Calculated properties

formula, space group, system, method, computed bandgap [eV]
Li2InSn, "Fm-3m, cubic", at a pressure of 2 GPa, LDA, 0.00